formula  space group  system  method  surface energy [J m⁻²]
O<sub>4</sub>RhTa (010) surface  Cmmm, No. 65  -  r2SCAN  0.94
FNa (10-12) surface  P6<sub>3</sub>/mmc, No. 194  -  r2SCAN  0.81
Hf<sub>3</sub>P<sub>2</sub> (301) surface  Pnma, No. 62  -  r2SCAN  1.90
F<sub>3</sub>LiPb (21-31) surface  R3m, No. 160  -  r2SCAN  0.48
CCuLa (101) surface  P4<sub>2</sub>/mmc, No. 131  -  r2SCAN  1.28
B<sub>2</sub>Yb (10-11) surface  P6/mmm, No. 191  -  PBE  1.48
CePPd (10-12) surface  P6<sub>3</sub>/mmc, No. 194  -  r2SCAN+rVV10  1.29
Ge<sub>2</sub>LaRh (111) surface  Cmcm, No. 63  -  r2SCAN  1.14
BaMg2Si2  I4/mmm  (103) surface  PBE  0.60
Ti2SnN  P63/mmc  (0001) surface, another cut  r2SCAN  1.79
LiScF4  I41/a  (100) surface  r2SCAN  0.61
TiSi2-type Ge<sub>2</sub>Ti (131) surface  -  -  r2SCAN  1.32
PbSr<sub>3</sub> (110) surface  Pm-3m, No. 221  another cut of the same face  PBE  0.59
Pd4InSb3  Imm2  (101) surface  r2SCAN+rVV10  1.11
AuCa<sub>2</sub>N (001) surface  Cmcm, No. 63  -  PBE  0.56
K3Au5In  Imma  (101) surface, another cut  r2SCAN+rVV10  0.60